{"formula": "Hf3Zr2BSb3", "sg": "P63/mcm", "case": "compare: elements", "xc": "LDA", "calculated Kohn–Sham gap in the local-density approximation (LDA) [eV]": 0.00}